Calculated properties

GaAlNAs (space group P3m1) by DFT-r2SCAN => formation enthalpy -0.46 eV atom⁻¹
PtCu2 (space group Immm) by MACE-MPA-0 (machine-learned potential) => formation enthalpy -0.13 eV atom⁻¹